{"formula": "gas-phase dissociation IrCp(C2Me2)⁻ → IrCp⁻ + MeC≡CMe", "case": "C2Me2: 2-butyne", "xc": "ωB97M-V//ωB97X-D3(BJ)", "remark": "not checked against measurements", "dissociation energy at 0 K [eV]": 3.16}
{"formula": "gas-phase reaction SiH3Me + HF → SiH3F + CH4", "xc": "transition-state theory on ωB97M(2)//PBE0-D3(BJ)", "remark": "not checked against measurements; the barrier from the reactants' complex may be much higher", "log10 of the rate per molecule in s⁻¹ under 100 Pa of the co-reactant (200 °C)": -14.0, "log10 of the rate per molecule in s⁻¹ under 100 Pa of the co-reactant (300 °C)": -11.0, "log10 of the rate per molecule in s⁻¹ under 100 Pa of the co-reactant (400 °C)": -8.9}
{"formula": "bilayer of WSSe (Se-W-S from the bottom) on MoSSe (S-Mo-Se from the bottom) in AbA BcB stacking", "case": "stacking sequence read from the bottom up, capital letters denote anions, lattice-matched by strain", "xc": "rev-vdW-DF2", "remark": "not checked against measurements; sensitive to the choice of valence shells", "interlayer spacing between the facing atomic planes [Å]": 3.227}
{"formula": "gaseous B2Br4", "case": "name: diboron tetrabromide", "xc": "binary-encounter-Bethe (BEB) theory on Hartree-Fock orbitals with an ωB97M-V threshold", "remark": "not checked against measurements", "total electron-impact ionization cross section at 100 eV [Å²]": 17.2, "total electron-impact ionization cross section at 200 eV [Å²]": 12.9, "total electron-impact ionization cross section at 500 eV [Å²]": 7.27, "total electron-impact ionization cross section at 1000 eV [Å²]": 4.33}
{"formula": "Ag atom occupying an W site in amorphous WSi₂", "case": "averaged over sites", "xc": "DFT (r2SCAN)", "remark": "not checked against measurements; a learned potential made the glass; other atoms move most in some hops; some hops end in hardly any well; some hops differ from the host atom's; sites were chosen for an easy hop of the host's atom", "activation energy of the vacancy hop relative to W's own (barrier difference less binding) [eV]": -1.98}
{"formula": "surface reaction TiF* → Ti* + F* on the Si/Ti-terminated Ti₅Si₃(0001) surface", "xc": "harmonic transition-state theory on RPBE//rev-vdW-DF2", "remark": "its magnetic state may differ from rev-vdW-DF2's", "log10 of the forward rate constant in s⁻¹ (200 °C)": 5.4, "log10 of the forward rate constant in s⁻¹ (300 °C)": 6.7, "log10 of the forward rate constant in s⁻¹ (400 °C)": 7.6}
{"formula": "hydroxylated monoclinic HfO₂(1̄11) surface (2.3 terminal OH/nm², 2.3 bridging OH/nm²)", "case": "C atom (bonded to 3 H and Al; C-Al 1.95 Å) of intact adsorbed AlMe2Cl, at a coverage of 0.76/nm²", "xc": "PBEsol ΔSCF on r²SCAN+rVV10 geometries", "remark": "its lab check passed, but had no case like this", "core-level C 1s binding energy (from the vacuum level of the adsorbate-free surface, calibrated to one measured line) [eV]": 288.19}
{"formula": "tetragonal (P42/nmc) HfO2 with Al on 12.5% of the cation sites and compensating vacancies on 3.12% of the O sites, with the dopants clustered on neighbouring sites", "case": "fully relaxed Hf₂₈Al₄O₆₂ supercell", "xc": "hybrid DFT (HSE06)", "remark": "not checked against measurements; the tetragonal cell is distorted, and is tetragonal only on average", "shortest edge of the pseudocubic cell [Å]": 5.038, "middle edge of the pseudocubic cell [Å]": 5.054, "longest edge of the pseudocubic cell [Å]": 5.225}
{"formula": "α-quartz O₂Si", "sg": "P3₂21", "case": "Au_Si center, N↑ − N↓ equivalent to 2 μB at q = +1 and 1 μB at q = 0", "xc": "DFT (r2SCAN)", "remark": "the carrier changes its orbital on the way; one vibration describes it poorly; from an extrapolated curve; such barriers missed their lab check, and real ones can be far lower", "classical capture barrier from the configuration-coordinate curves (hole capture at charge 0) [eV]": 0.04, "Marcus capture barrier (hole capture at charge 0) [eV]": 0.03}
{"formula": "β-N₄Si₃", "case": "nearest-neighbor P_Si–C_N pair, most stable configuration of each charge state", "xc": "DD-r²SCAN", "remark": "the pair may not be bound; not checked against measurements", "lowest principal value of the elastic dipole (positive if it expands the crystal) (charge -2, Fermi level at the valence band top) [eV]": 4.3, "middle principal value of the elastic dipole (positive if it expands the crystal) (charge -2, Fermi level at the valence band top) [eV]": 5.1, "highest principal value of the elastic dipole (positive if it expands the crystal) (charge -2, Fermi level at the valence band top) [eV]": 18.6}
{"formula": "hexagonal Si₂Ta(101̄1) slab", "sg": "P6₄22", "case": "outer planes as cut: TaSi/Si/Si/Si at depths of 0.0/0.5/1.1/1.2 Å", "xc": "optB88-vdW//rev-vdW-DF2", "remark": "not checked against measurements", "surface energy (at mid-range chemical potentials) [J/m²]": 2.27}
{"formula": "free-standing (011) slab of polar orthorhombic (Pca21) ZrO₂ with 8 cation layers", "case": "polar direction c, N-for-O substitution on the positive side and F-for-O on the negative side, each at 1 per 38 Å²", "xc": "r²SCAN+rVV10", "remark": "not checked against measurements", "effective coordination number in cation layer 1 (counted from the polarization's positive face)": 5.5, "effective coordination number in cation layer 2 (counted from the polarization's positive face)": 6.3, "effective coordination number in cation layer 3 (counted from the polarization's positive face)": 6.5, "effective coordination number in cation layer 4 (counted from the polarization's positive face)": 6.6, "effective coordination number in cation layer 5 (counted from the polarization's positive face)": 6.7, "effective coordination number in cation layer 6 (counted from the polarization's positive face)": 6.6}
{"formula": "cubic BN", "sg": "F4̄3m", "case": "Znᵢ center", "xc": "r²SCAN with HSE06 band edges", "remark": "a lower state may be missing; the guest may have taken a host atom's site; the host's gap may be too narrow", "transition level above valence band (+2/0) [eV]": 3.15, "transition level below conduction band (+2/0) [eV]": 2.64}
{"formula": "gas-phase reaction Zn(C2H5)I → ZnI + C2H5", "xc": "rev-vdW-DF2//PBE0-D3(BJ)", "remark": "not checked against measurements", "reaction enthalpy at 298 K [kJ/mol]": 259.0}
{"formula": "the gas-phase ion-pair formation e⁻ + Fe(C4H6)(CO)3 → Fe(C4H6)(CO)2⁻ + CO⁺ + e⁻", "case": "ligand: butadiene", "xc": "PBE0-D3(BJ)//ωB97X-D3(BJ)", "remark": "not checked against measurements; the double hybrid and the other functionals disagree", "thermochemical threshold energy at 0 K [eV]": 14.09}
{"formula": "dissociation of Se(SiH₃)⁺ into Se and SiH₃⁺ in the gas phase", "xc": "ωB97M-V//ωB97X-D3(BJ)", "remark": "not checked against measurements", "dissociation energy at 0 K [eV]": 2.08}
{"formula": "H₂O adsorption complex on clean Ir(111)", "case": "undissociated, 0.98 molecules/nm²", "xc": "r²SCAN+rVV10", "deformation energy of the surface [eV]": 0.03, "deformation energy of the adsorbate [eV]": 0.01, "interaction energy of the deformed adsorbate and surface [eV]": -0.69, "nonlocal dispersion term of the adsorption energy [eV]": -0.17, "zero-point energy change on adsorption [eV]": 0.08, "highest harmonic wavenumber of the adsorbate [cm-1]": 3745}
{"formula": "gaseous Ru(tmm)(CO)3", "case": "10 Pa in 100 Pa of N2, tmm: trimethylenemethane", "xc": "unimolecular rate theory on r²SCAN-D4//PBE0-D3(BJ)", "remark": "the same calculation in ωB97M-V missed its lab check on main-group rates", "log10 of an upper bound on the total one-step unimolecular decomposition rate in s⁻¹ (100 °C)": -9.7, "log10 of an upper bound on the total one-step unimolecular decomposition rate in s⁻¹ (200 °C)": -3.7, "log10 of an upper bound on the total one-step unimolecular decomposition rate in s⁻¹ (300 °C)": 0.2, "log10 of an upper bound on the total one-step unimolecular decomposition rate in s⁻¹ (400 °C)": 2.9, "temperature at which an upper bound on the total one-step unimolecular decomposition rate reaches 0.01 s⁻¹ [°C]": 240}
{"formula": "aqueous conversion of [CrF2(OH)2(H2O)2]⁻ (octahedral, quartet) to [CrF2(OH)2(H2O)]⁻ (square pyramidal, quartet)", "case": "any H2O consumed or released counted as liquid water", "xc": "ωB97M-V/SMD//B3LYP-D4 with no outer waters", "remark": "not checked against measurements", "standard Gibbs energy change at 25 °C [kJ/mol]": 27.9}
{"formula": "amorphous InGaZnO4 (cooled at 3 K/ps)", "case": "O atom (bonded to 2 Ga and 2 Zn at 1.85 to 2.13 Å), defect-free, quenched sample 5", "xc": "HSE06 on r²SCAN geometries", "remark": "such values missed their lab check; a learned potential made the glass", "quadrupole coupling C_Q of ¹⁷O [MHz]": -3.61}
{"formula": "gas-phase reaction MoH2Cp2 + HOSiH2OSiH2OH → MoH(OSiH2OSiH2OH)Cp2 + H2", "case": "second reactant: a molecular model of a pair of neighbouring silanols; surface modeled: silica", "xc": "ωB97M-V//ωB97X-D3(BJ)", "remark": "not checked against measurements; a proton relay through the neighboring OH wasn't searched, and can be far lower", "activation enthalpy at 298 K (from separated reactants, singlet path) [kJ/mol]": 146.5}
{"formula": "cubic W", "sg": "Im3̄m", "case": "substitutional Sc (W site) at the 1/2⟨111⟩ dislocation of edge character, b = 1/2⟨111⟩, line direction ⟨112⟩, slip plane (110), defect spacing of 7.7 Å along the line", "xc": "DFT-PBEsol", "distance from Sc to its nearest atom (at the core) [Å]": 2.77, "Löwdin charge of Sc (at the core) [e]": 0.27, "distance of its best site from the core's centre [Å]": 1.7, "excess Voronoi volume of its best site in the clean core [%]": 16.7}
{"formula": "interstitial Cu in amorphous Ge₂As₃Se₅", "case": "Fermi level in the centre of the gap", "xc": "DFT (r2SCAN)", "remark": "not checked against measurements; a learned potential made the glass; the guest binds to a flaw of the glass in some cells", "most stable charge state [e]": 1}
{"formula": "CH₃CH(ads) → CH₂CH(ads) + H(ads) on IrAl(110) with mixed Al/Ir termination", "xc": "r²SCAN+rVV10//rev-vdW-DF2", "remark": "not checked against measurements", "reaction energy (each species adsorbed separately) [eV]": -0.59}
{"formula": "gas-phase reaction Ir(cod)Cp → Ir(cod) + Cp", "case": "cod: 1,5-cyclooctadiene", "xc": "RPBE//PBE0-D3(BJ)", "remark": "not checked against measurements", "reaction enthalpy at 298 K [kJ/mol]": 372.7}
{"formula": "monoclinic Br₃MoO", "sg": "P2₁/c", "xc": "rev-vdW-DF2", "remark": "not checked against measurements; open d shells are described poorly without a U", "harmonic enthalpy of formation at 298 K (from solid Mo and O2 gas at 1 bar and Br2 gas at 1 bar) [eV/atom]": -1.139}
{"formula": "one Pd atom on a substrate-free 1H-NbS₂ single layer with an isolated S vacancy in the upper atomic plane of S", "xc": "RPBE on rev-vdW-DF2 geometries", "remark": "not checked against measurements; from below, a trap on the path costs more to leave", "barrier to pass through the sheet from where it lands (from above) [eV]": 1.89, "barrier to pass through the sheet from where it lands (from below) [eV]": 1.51}
{"formula": "Ti(N(CH3)2)2Cl2 adsorbed on Al-terminated Al3Ti(110)", "xc": "optB88-vdW//rev-vdW-DF2", "remark": "the same calculation in rev-vdW-DF2 missed its lab check on binding energies", "harmonic free energy of adsorption at 10 Pa (200 °C) [eV]": -0.46, "harmonic free energy of adsorption at 10 Pa (300 °C) [eV]": -0.11, "harmonic free energy of adsorption at 10 Pa (400 °C) [eV]": 0.25}
{"formula": "amorphous Al₂O₃ surface with OH at an areal density of 7.2 nm⁻²", "case": "N atom (bonded to 3 C, and to Al of the surface) of intact adsorbed NMe3, at a coverage of 0.90/nm²", "xc": "PBEsol ΔSCF on r²SCAN+rVV10 geometries", "remark": "not checked against measurements; one small patch, and a learned potential made the glass; the surface is metastable, as it has a lower form", "core-level N 1s binding-energy shift (relative to N bonded to 3 C in gaseous NMe3) [eV]": 0.93}
{"formula": "F_O in amorphous In-Ga-Zn-O (In:Ga:Zn = 3:1:1)", "case": "n-type limit (EF at the CBM), chemical potentials set by ½F₂ and ½O₂, original first shell of the O site: Ga at 1.87 Å, In at 2.18, 2.25 and 2.30 Å", "xc": "hybrid DFT (HSE06)", "remark": "a learned potential made the glass; not checked against measurements; one site in one model", "formation energy (charge +1) [eV]": -0.70}
{"formula": "an isolated pair of neutral Tc and Hg atoms", "case": "lowest electronic state found, classical scattering by the repulsive part of the potential, by centre-of-mass energy", "xc": "scalar-relativistic CCSD(T)", "remark": "not checked against measurements", "momentum-transfer cross section (at 100 eV) [Å²]": 5.51}
{"formula": "surface-bound CCCC(CF₂)O on aluminum-terminated θ-CuAl₂(001)", "xc": "rev-vdW-DF2", "remark": "this method missed its lab check", "formation energy (against CH4(g), H2O(g), HF(g) and H2(g)) [eV]": 8.14}